Calculated properties

At the rev-vdW-DF2//r2SCAN+rVV10 level, the reaction La-O-H* + ZnEt2 → La-O-ZnEt* + C2H6 (next cycle's ligand exchange; following O-H* + LaCp3 → O-La(C5H5)2* + CpH and then O-La(C5H5)2* + H2O → O-La(C5H5)(OH)* + CpH and then O-La(C5H5)(OH)* + H2O → O-La(OH)2* + CpH; the grafted La is bonded to two O and two OH of the surface) on α-cristobalite SiO2(101) with 4.9 single silanols per nm² (1.63 nm² cell) (remark: not checked against measurements; includes a rearrangement of the surface; other bonds change too; the starting surface has a lower form) shows an adsorption energy E_ads of the reactant (negative = exothermic) of -1.09 eV.
At the rev-vdW-DF2//r2SCAN+rVV10 level, the etch step (*Ge)3GeBr + NH3(g) → (*Ge)3Ge(NH2) + HBr(g) (NH3 replacing Br) on Ge(111) terminated with one Br per outermost Ge atom (1.25 nm² surface cell) (remark: not checked against measurements) shows an E_ads before reaction (negative = bound) of -0.14 eV.
According to r2SCAN+rVV10, the etch step Cl(g) → Cl (on the site's own Ge), with none of the surface's bonds parted, though Ge-Ge is stretched to 3.0 Å (the first reaction of Cl• near the Ge-Si dimer bond of (*Ge)2(*SiCl)GeCl) on Si0.5Ge0.5(100) 2×1 with a single Cl bonded to each dimer atom (r(Ge–Cl) 2.16 Å, r(Ge–Ge) 2.44 and 2.45 Å, r(Ge–Si) 2.47 Å in the initial state, 1.22 nm² cell) (remark: not checked against measurements; one random arrangement of the alloy; without the halogen atom's spin-orbit coupling) has an E_ads before reaction (negative = bound) of -0.26 eV.
At the rev-vdW-DF2//r2SCAN+rVV10 level, the etch step (*Si)3SiBr + NH3(g) → (*Si)3Si(NH2) + HBr(g) (NH3 replacing Br) on Si(111), with one Br on each top Si atom (1.15 nm² cell) (remark: not checked against measurements) shows an adsorption energy E_ads before reaction (negative = exothermic) of -0.15 eV, an overall reaction energy (isolated reactants to isolated products) of 0.40 eV, a relative energy of the adsorbed product state (separated reactants = 0) of 0.09 eV and a desorption energy of the gas-phase product of 0.31 eV.
At the HSE06-D3(BJ)//r2SCAN+rVV10 level, the etch step *AlF + HF(g) → *AlF-F + H (on 1 O) (HF splitting its H-F bond; once the site has reacted with 1 HF) on unterminated a-Al2O3 slab (at a site with one Al that starts bonded to F at 1.66, O at 1.71, O at 1.79 and O at 1.83 Å, 1.11 nm² cell) (remark: not checked against measurements; one patch of a glass that a learned potential made) shows an adsorption energy E_ads before reaction (negative = exothermic) of -0.84 eV and a ΔE (separated reactants → product) of -1.10 eV.
According to rev-vdW-DF2//r2SCAN+rVV10, the etch step (*N)2(*NH)SiF + H2O(g) → (*N)2SiF(OH)···*NH2 (H2O adding across the Si-N back bond (to *NH)) on amorphous Si3N4 functionalized with NH2 (4.3/nm²) and NH (4.3/nm²) (initial d(Si–F) = 1.61 Å and d(Si–N) = 1.70, 1.78, 1.82 Å at the reacting Si, cell area 1.16 nm²) (remark: not checked against measurements; one patch of a glass that a learned potential made; one site of one small amorphous model; the surface is metastable, as it has a lower form) has an adsorption energy E_ads before reaction (negative = exothermic) of -0.65 eV.
At the ωB97M-V//r2SCAN+rVV10 level, the reaction O-H* + SnCl4 → O-SnCl3* + HCl (first ligand exchange) on hydroxylated bixbyite In2O3(111), with 3.4 bridging OH per nm² (1.78 nm² cell) (remark: not checked against measurements) shows an E_ads before reaction (negative = bound) of -1.92 eV, a reaction energy ΔE, separated reactants → separated products of -0.41 eV, a reaction energy at the most stable site found, from separated reactants to separated products of -0.62 eV, an energy change from separated reactants to products still adsorbed on the surface of -0.79 eV and an E_des of the gaseous product of 0.38 eV.
At the ωB97M-V//r2SCAN+rVV10 level, the etch step CH3Cl(g) → CH3 (on 1 P) + Cl (on 1 In) (CH3Cl breaking its C-Cl bond) on bare InP(110) (1.47 nm² cell) (remark: not checked against measurements) shows an E_ads before reaction (negative = bound) of -0.61 eV and a ΔE_rxn (separated reactants → product) of -1.81 eV.
According to HSE06-D3(BJ)//r2SCAN+rVV10, the reaction N2H4 → NHNH2* + H* (dissociative adsorption) on bare monoclinic-phase HfO2(-111) (1.31 nm² supercell) (remark: not checked against measurements) has an adsorption energy E_ads of the reactant (negative = exothermic) of -1.98 eV, a product energy relative to the isolated reactants of -1.22 eV and a ΔE from the isolated reactants to the product at the lowest-energy site found of -1.81 eV.
According to HSE06-D3(BJ)//r2SCAN+rVV10 with a CCSD(T) cluster correction, the etch step (*C)2(*CF)CF + F(g) → (*C)2CF2 + *CF• (F• breaking the C-C dimer bond) on diamond(100)-(2×1):F, one F on each dimer atom (1.01 nm² surface cell) (remark: not checked against measurements) has an E_ads before reaction (negative = bound) of 0.02 eV and a ΔE_rxn (separated reactants → product) of 1.63 eV.